According to r2SCAN+rVV10, monoclinic Cs8I3Br4 (space group C2/m, No. 12) has a calculated band gap of 0.5 eV.
At the r2SCAN with HSE06 band edges level, an O interstitial in monoclinic Li2Ti6O13 (space group C2/m, No. 12) shows a classical barrier to nonradiative capture (electron capture at charge +1) of 0.22 eV.
At the r2SCAN meta-GGA level, trigonal BaBAsO5 (space group P3_121, No. 152) (at 300 K) shows a lattice thermal conductivity (a) of 1.1 W/(m K), a lattice thermal conductivity (b) of 1.1 W/(m K) and a lattice thermal conductivity (c) of 3.7 W/(m K).
At the r2SCAN meta-GGA level, the 197Au Mössbauer parameters of tetragonal UAuSb2 (space group P4/nmm, No. 129) shows a quadrupole splitting (Au) of -0.50 mm/s, a field gradient Vzz (Au) of -4.65 ×10²¹ V/m² and a field gradient's asymmetry (Au) of 0.26.
According to HSE06+SOC, orthorhombic MgOs3B4 (space group Cmcm, No. 63) has a undoped Seebeck coefficient (c, 600 K) of -2 μV/K and a undoped Seebeck coefficient (c, 900 K) of -3 μV/K.
According to r2SCAN+SOC, triclinic MnV(PO4)2(OH)2 (space group P-1, No. 2) has an orbital moments (spins along [0.03 1 −0.82], Mn) of -0.016 μB, an orbital moments (spins along [0.03 1 −0.82], V) of -0.018 μB, an orbital moments (spins along [−0.52 1 0.62], Mn) of -0.016 μB and an orbital moments (spins along [−0.52 1 0.62], V) of -0.019 μB.
At the r2SCAN with HSE06 band edges level, a Ca-on-Zr antisite in monoclinic Ca3HfZr2N6 (space group C2/m, No. 12) (in the growth that favours it most) (remark: further charges may be stable) shows a formation energy with Fermi level in mid gap of 1.22 eV.
According to r2SCAN meta-GGA, tetragonal V5IrPt4 (space group P4/mmm, No. 123) has a field gradient Vzz (Ir) of 7.00 ×10²¹ V/m², a field gradient's asymmetry (Ir) of 0.00, a quadrupole coupling size (Ir) of 138 MHz and a highest NQR line (Ir) of 69.1 MHz.